Simulation summary

NaMnAs in P4/nmm by r2SCAN and HSE06 -> vibrational frequency with the highest IR intensity 210 1/cm, intensity of the strongest infrared line 218 km/mol, total IR intensity 442 km/mol, wavenumber of the highest-lying longitudinal polar phonon 251 1/cm